DFT results

r2SCAN predicts that hexagonal Au1 Hf2 (P63/mmc) has a modulus of rigidity of 41 GPa and a Young's modulus of elasticity of 110 GPa.
r2SCAN predicts that orthorhombic Na1 Rh1 Sn1 (Pnma) has a modulus of rigidity of 22 GPa and a Young's modulus of elasticity of 61 GPa.
r2SCAN predicts that tetragonal Ba1 Ga26 O5 Ti10 (I4/mmm) has a modulus of rigidity of 83 GPa and a Young's modulus of elasticity of 203 GPa.
r2SCAN predicts that Sc4AsTe4 (I4/m) has a modulus of rigidity of 35 GPa and a Young's modulus of elasticity of 86 GPa.
r2SCAN gives monoclinic lutetium dioxycarbonate (C2/c) a modulus of rigidity of 72 GPa and a Young's modulus of elasticity of 186 GPa.
r2SCAN predicts that Ta4SnB4 (Immm) has a modulus of rigidity of 108 GPa and a Young's modulus of elasticity of 274 GPa.
r²SCAN+rVV10 predicts that rhombohedral Ru2 S3 Te1 (R3) has a modulus of rigidity of 109 GPa and a Young's modulus of elasticity of 267 GPa.
r2SCAN predicts that hexagonal zinc metal (P63/mmc) has a modulus of rigidity of 40 GPa and a Young's modulus of elasticity of 100 GPa. As measured, Zn (hcp, P63/mmc) has a shear modulus of 36 GPa (polycrystal) and a Young's modulus of 100 GPa.
PBEsol predicts that La5Se2S5 (C2/m) has a modulus of rigidity of 29 GPa and a Young's modulus of elasticity of 77 GPa.
r2SCAN gives tetragonal O18 Ru4 Ta5 (P42/mnm) a modulus of rigidity of 103 GPa and a Young's modulus of elasticity of 274 GPa.
r²SCAN+rVV10 predicts that monoclinic Al1 O4 Rb1 Ti1 (P21/m) has a modulus of rigidity of 42 GPa and a Young's modulus of elasticity of 110 GPa.
PBEsol predicts that orthorhombic Al6 Rb7 Si6 (Fmmm) has a modulus of rigidity of 4 GPa and a Young's modulus of elasticity of 10 GPa.
r2SCAN gives cubic C1 Ge2 Rh1 Ta3 (Fd-3m) a modulus of rigidity of 117 GPa and a Young's modulus of elasticity of 302 GPa.
r2SCAN gives Laves phase Ti2Ni3Si a modulus of rigidity of 108 GPa and a Young's modulus of elasticity of 275 GPa.
r²SCAN+rVV10 predicts that rhombohedral Ba7 Br2 In4 Sn6 Zn2 (R3m) has a modulus of rigidity of 22 GPa and a Young's modulus of elasticity of 54 GPa.
r²SCAN+rVV10 predicts that tetragonal Co4 Cs1 Ge3 (P4/mmm) has a modulus of rigidity of 27 GPa and a Young's modulus of elasticity of 70 GPa.